Simulation summary

Within r2SCAN, BaAlPaO5 (space group C2/c) is found to have an electron effective mass m_e* at 6° from c of 18 mₑ and an electron effective mass at 6° from the normal to the bc plane of 32 mₑ.
Within r²SCAN + SOC, RbSb2O4(PO4) (space group #15) is found to have a valence-band spin splitting of 0.00 meV, a valence-band spin-splitting coefficient α of 0.00 eV Å, a spin-splitting energy ΔE (CB) of 0.00 meV and a coefficient α of the linear-in-k spin splitting in the conduction band of 0.00 eV Å.
Within r2SCAN, AuRhSe2 (space group R-3m) is found to have a stiffness coefficient c11 of 121 GPa, a stiffness coefficient c12 of 52.3 GPa, a stiffness coefficient c13 of 76.5 GPa, a stiffness coefficient c33 of 276 GPa, a stiffness coefficient c44 of 12.8 GPa and a stiffness coefficient c14 of -0.7 GPa.
Within r²SCAN+rVV10, CaLaN (space group #156) is found to have an electric field gradient V_zz at Ca of -1.83 ×10²¹ V/m², an EFG asymmetry parameter η at the Ca site of 0.00, a magnitude of C_Q(Ca) of 1.81 MHz, a highest zero-field quadrupole resonance frequency of the Ca nuclei of 0.388 MHz, an electric field gradient V_zz at La of -14.9 ×10²¹ V/m² and an EFG asymmetry parameter η at the La site of 0.00.